Computed values

r2SCAN+rVV10 run on HgGaSi5As3 (P1, #1) finished: modulus of rigidity (G) = 50 GPa, elastic modulus = 123 GPa